Calculated properties

Within PET-OMAD-S (machine-learned potential), PdScSi [Pnma, no. 62] (remark: without LO-TO splitting) is found to have a highest Γ-point phonon frequency of 359 cm-1. AlCuRhPt [P4_2/mmc, no. 131] was studied in PBEsol (remark: without LO-TO splitting), where its highest Γ-point phonon frequency equals 375 cm-1. Li2PtSc [P4/mmm, no. 123] (external pressure of 10 GPa) was studied in HSE06 (remark: without LO-TO splitting), where its highest Γ-point phonon frequency equals 481 cm-1. Within MACE-MPA-0 (machine-learned potential), Pt5Rh [Cmmm, no. 65] (remark: without LO-TO splitting) is found to have a highest Γ-point phonon frequency of 189 cm-1. Within PBEsol, In2ScYN4 [P4/mmm, no. 123] (+3.6% biaxial strain parallel to (001), zero out-of-plane strain) (remark: without LO-TO splitting) is found to have a highest Γ-point phonon frequency of 486 cm-1. Within EAM (force field), Fe7Co [R-3m] (remark: without LO-TO splitting) is found to have a highest Γ-point phonon frequency of 280 cm-1. Within MACE-MPA-0 (machine-learned potential), CrV3Ta2 [R-3m, no. 166] (in the unit cell of Zr2V3Cr) (remark: doubtful: it relaxed to a cell whose proportions differ from the given one's by over 8%; without LO-TO splitting) is found to have a highest Γ-point phonon frequency of 241 cm-1. Within r2SCAN, Rh2LaSi2N [I4/mmm, no. 139] (ε_biax = +1.5% in the (100) plane) (remark: without LO-TO splitting) is found to have a highest Γ-point phonon frequency of 910 cm-1.